Simulation summary

I/InP(110) with 1.4 I atoms nm⁻² adsorbed on the originally clean surface, 1.47 nm² slab cell by r2SCAN+rVV10 (remark: from a provisional projection) → average In-P back-bond ICOHP before surface modification (bonds that stay intact, surface In that receives 1 added I) -4.89 eV, mean ICOHP of the intact In–P back bonds after modification, for surface In bonded to 1 added I -4.21 eV